First-principles data

Within r2SCAN+rVV10, the reaction Ti-O + H2O → Ti-OH + H-O of one molecule with one Ti-O bond in vitreous TiSi2O6 (at one 1.8 Å bond picked as typical, with the attacked Ti bonded to 5 O, and the leaving O to 1 Si and 1 Ti at an angle of 123° to the bond, in the product) (remark: a learned potential made the glass; other bonds change too; the attacked bond doesn't fully break) is found to have an internuclear distance r between the attacked titanium and the leaving oxygen of 2.09 Å, a d(Ti–O) between the attacked atom and the O from the molecule of 2.22 Å, an interatomic distance between the reacting molecule's O and the migrating H of 2.64 Å and a distance d(O–H) between the leaving and transferred atoms of 1.01 Å. The reaction Ti-O + H2O → Ti-OH + H-O of one molecule with one Ti-O bond in vitreous TiO2 (at one 1.82 Å bond picked for a low product, with the attacked Ti bonded to 5 O, and the leaving O to 2 Ti at an angle of 146° to the bond, with the molecule beside it, before it reacts) was studied in r2SCAN+rVV10 (remark: a learned potential made the glass; other bonds change too), where its internuclear distance r between the attacked titanium and the leaving oxygen equals 1.95 Å, its d(Ti–O) between the attacked atom and the O from the molecule equals 2.15 Å, its interatomic distance between the reacting molecule's O and the migrating H equals 0.99 Å and its distance d(O–H) between the leaving and transferred atoms equals 2.40 Å.